Simulation summary

GGA-PBEsol run on ordered GaP₀.₂Sb₀.₈ (I4̄), neutral gallium-on-phosphorus antisite defect (GaP), periodic cell with 40 atoms finished: calculated energy of the lowest unoccupied state relative to the highest occupied state = 0.000 eV
B3LYP run on Cd2SnSiAs4 (I-4), Ta substituting for Sn, 1 in 4 finished: calculated energy of the lowest unoccupied state relative to the highest occupied state = 0.831 eV, total spin magnetic moment of the cell = 0.996 Bohr magnetons, maximum site-projected spin moment = 0.616 Bohr magnetons
r2SCAN+rVV10 run on W2STe3 (P-3m1), Nb substituting for W (next to 6 Te), 25% Nb finished: calculated energy of the lowest unoccupied state relative to the highest occupied state = 0.000 eV
GGA-PBEsol run on CuHg2GaS4 (I-4) finished: calculated energy of the lowest unoccupied state relative to the highest occupied state = 0.000 eV
HISS run on ZnN6 (C2), C substituting for N (site 6 of 8), 8.33% C finished: calculated energy of the lowest unoccupied state relative to the highest occupied state = 3.369 eV, total spin magnetic moment of the cell = 1 Bohr magnetons, maximum site-projected spin moment = 0.377 Bohr magnetons
LDA run on HfZr₂SnSe₈ (P3̄m1), neutral hafnium vacancy (VHf), periodic cell with 48 atoms (remark: doubtful: the cell, or its vacuum, may be too small for this result) finished: calculated energy of the lowest unoccupied state relative to the highest occupied state = 0.139 eV
B3LYP run on SrRu₂O₆ (P3̄1m) (remark: doubtful: the cells may be in different spin or electronic states, so their differences needn't come from the stated change) finished: calculated energy of the lowest unoccupied state relative to the highest occupied state = 0.651 eV
GGA-PBEsol run on Y3MoO6 (R-3), Ti substituting for Y, 8.33% Ti finished: calculated energy of the lowest unoccupied state relative to the highest occupied state = 0.113 eV
MVS run on K₂AuAgO₄ (Amm2), neutral gold vacancy (VAu), periodic cell with 32 atoms finished: calculated energy of the lowest unoccupied state relative to the highest occupied state = 0.109 eV
HISS run on TiV₃O₈ (Pm), neutral vanadium vacancy (Vac_V) (site 1 of 3), periodic cell with 24 atoms finished: calculated energy of the lowest unoccupied state relative to the highest occupied state = 2.346 eV, total spin magnetic moment of the cell = 1 Bohr magnetons, maximum site-projected spin moment = 0.539 Bohr magnetons
GGA-PBEsol run on ordered Sn₀.₁₂₅Ge₀.₇₅Si₀.₁₂₅ (Amm2), neutral germanium vacancy (VGe) (site 3 of 4), periodic cell with 32 atoms finished: calculated energy of the lowest unoccupied state relative to the highest occupied state = 0.000 eV
HSE06 run on K₄BeAs₂ (R3̄m), neutral beryllium vacancy (VBe), periodic cell with 49 atoms finished: calculated energy of the lowest unoccupied state relative to the highest occupied state = 0.953 eV